Calculated properties

Task: estimate the DFT (r2SCAN) result for GdInO3 in No. 167.
Answer: net spin moment 1.40 Bohr magnetons per atom

Q: What does optB88-vdW give for ordered Ba0.8Ca0.2Se in No. 166?
A: The bulk modulus K is 40 GPa.